Computed values

We ran PBEsol on HfSn3Se8 [I-42m] (-0.75% biaxial strain in the (001) plane) and found that its strain perpendicular to the (001) plane is 0.840 %.

We ran PBEsol on InSc2YN4 [#99] (-0.75% (001) biaxial strain) and found that its strain perpendicular to the (001) plane is 0.669 %.

We ran PBE on CuBiOTe [P4/nmm] (-1% biaxial strain in the (001) plane) and found that its strain perpendicular to the (001) plane is 1.080 %.

When CuTlSe2 [I-42d] (+1.5% biaxial strain in the (001) plane) is calculated with PBEsol, the strain perpendicular to the (001) plane is -2.049 %.

We ran PBE on CrCa2O4 [#139] (+1.5% (001) biaxial strain) and found that its strain perpendicular to the (001) plane is -1.073 %.

When CuO [P42/mmc] (+3% biaxial strain in the (001) plane) is calculated with PBE, the strain perpendicular to the (001) plane is -2.083 %.

When TiNbSrBaO6 [#99] (+2.4% (001) biaxial strain) is calculated with PBEsol, the strain perpendicular to the (001) plane is -1.262 %.

We ran PBEsol on anatase TiO2 [#141] (+0.75% (001) biaxial strain) and found that its strain perpendicular to the (001) plane is -1.095 %.

When WGeSi [I4mm] (+0.5% biaxial strain in the (001) plane) is calculated with PBE, the strain perpendicular to the (001) plane is -0.208 %.

We ran PBEsol on Al2FeLa3O9 [#123] (-2% (001) biaxial strain) and found that its strain perpendicular to the (001) plane is 1.497 %.

When scheelite-type ThGeO4 (+1.5% (001) biaxial strain) is calculated with r2SCAN, the strain perpendicular to the (001) plane is -1.507 %.

We ran PBEsol on Cu3Te2 [P4mm] (+4.5% biaxial strain in the (001) plane) and found that its strain perpendicular to the (001) plane is -4.106 %.